Simulation summary

Compound; Theory; Remark; Result
CH₄* -> CH₃* + H* on δ-Ni₂Si(100) with Ni termination, in the b < a < c setting; harmonic transition-state theory on RPBE//rev-vdW-DF2; -; "lg(k_fwd/s⁻¹) at 200 °C 3.6; lg(k_fwd/s⁻¹) at 300 °C 5.0; lg(k_fwd/s⁻¹) at 400 °C 6.1; log₁₀(k_−1/s⁻¹), reverse step, per site with θ = 1 for each reacting adsorbate, T = 300 °C 10.2; base-10 logarithm of the reactive sticking coefficient at 300 °C -9.5"
reaction cyclo[C(CC)CCHCHCH]* → cyclo[CCCHCHCH]* + C2* on Al/Ir-terminated IrAl(110); harmonic transition-state theory on r2SCAN+rVV10//rev-vdW-DF2; "the same calculation in rev-vdW-DF2 missed its lab check on barriers; a much lower path may exist"; "lg(k_fwd/s⁻¹) at 200 °C -5.0; lg(k_fwd/s⁻¹) at 300 °C -1.8; lg(k_fwd/s⁻¹) at 400 °C 0.5; log₁₀(k_−1/s⁻¹), reverse step, per site with θ = 1 for each reacting adsorbate, T = 300 °C -0.4"